Compound; Symmetry; Functional; Result
Sn3(SO4)2(SeO4)4; P21/c; r2SCAN+rVV10; "density-of-states mass of the electrons 0.55 mₑ; density-of-states mass of the holes 12.25 mₑ; electrons' least distance to the next band, among the states near their edge 0.44 eV; electron mass in the lightest direction 0.46 mₑ; electron mass in the heaviest direction 0.74 mₑ; distance from the electrons' edge to the other spin's 0.00 eV"
SrNdGaO4 (strontium neodymium gallium oxide); Cmcm, orthorhombic; r²SCAN; "density-of-states mass of the electrons 0.52 mₑ; density-of-states mass of the holes 5.49 mₑ; mean hole mass in r2SCAN 2.34 mₑ; electrons' least distance to the next band, among the states near their edge 0.94 eV; electron mass in the lightest direction 0.47 mₑ; electron mass in the heaviest direction 0.64 mₑ"
scheelite-type holmium arsenate; -; r2SCAN+rVV10; "density-of-states mass of the electrons 0.46 mₑ; density-of-states mass of the holes 7.07 mₑ; electrons' least distance to the next band, among the states near their edge 1.60 eV; electron mass in the lightest direction 0.46 mₑ; electron mass in the heaviest direction 0.51 mₑ; distance from the electrons' edge to the other spin's 0.00 eV"
SnMg2SiP4; I-4, tetragonal; r2SCAN+rVV10; "density-of-states mass of the electrons 0.63 mₑ; density-of-states mass of the holes 1.48 mₑ; electrons' least distance to the next band, among the states near their edge 0.19 eV; electron mass in the lightest direction 0.49 mₑ; electron mass in the heaviest direction 0.56 mₑ; distance from the electrons' edge to the other spin's 0.00 eV"
Be8Zn2Se7S3; P1, triclinic; r2SCAN+rVV10, without spin-orbit coupling, at 300 K; "density-of-states mass of the electrons 0.42 mₑ; density-of-states mass of the holes 1.15 mₑ"
Na3TlF6 (sodium thallium fluoride); P2_1/c, monoclinic; r2SCAN+rVV10; "density-of-states mass of the electrons 0.78 mₑ; density-of-states mass of the holes 30.14 mₑ; electrons' least distance to the next band, among the states near their edge 0.92 eV; electron mass in the lightest direction 0.79 mₑ; electron mass in the heaviest direction 0.82 mₑ; distance from the electrons' edge to the other spin's 0.00 eV"
Cu2ZnSiSeS3; Cm; r²SCAN; "density-of-states mass of the electrons 0.22 mₑ; density-of-states mass of the holes 1.55 mₑ; electrons' least distance to the next band, among the states near their edge 0.62 eV; electron mass in the lightest direction 0.21 mₑ; electron mass in the heaviest direction 0.28 mₑ; distance from the electrons' edge to the other spin's 0.00 eV"
ZnSeO4 (zinc selenate); Pnma, orthorhombic; r2SCAN+rVV10; "density-of-states mass of the electrons 0.43 mₑ; density-of-states mass of the holes 5.06 mₑ; electrons' least distance to the next band, among the states near their edge 1.67 eV; electron mass in the lightest direction 0.38 mₑ; electron mass in the heaviest direction 0.50 mₑ; distance from the electrons' edge to the other spin's 0.00 eV"
SrNa2GeS4; I-42m, tetragonal; r²SCAN; "density-of-states mass of the electrons 0.54 mₑ; density-of-states mass of the holes 1.50 mₑ; electrons' least distance to the next band, among the states near their edge 1.69 eV; electron mass in the lightest direction 0.46 mₑ; electron mass in the heaviest direction 0.62 mₑ; distance from the electrons' edge to the other spin's 0.00 eV"
SnGeSiO6; P42nm; a calculation of effective masses (r2SCAN on HSE06's structure, without spin-orbit coupling); "density-of-states mass of the electrons 0.30 mₑ; density-of-states mass of the holes 1.46 mₑ; mean hole mass 1.49 mₑ; electrons' least distance to the next band, among the states near their edge 2.20 eV; electron mass in the lightest direction 0.27 mₑ; electron mass in the heaviest direction 0.33 mₑ"
orthorhombic beryllium silicon nitride; Pna2_1, orthorhombic; r²SCAN; "density-of-states mass of the electrons 0.78 mₑ; density-of-states mass of the holes 2.50 mₑ; electrons' least distance to the next band, among the states near their edge 0.22 eV; electron mass in the lightest direction 0.36 mₑ; electron mass in the heaviest direction 0.60 mₑ; distance from the electrons' edge to the other spin's 0.00 eV"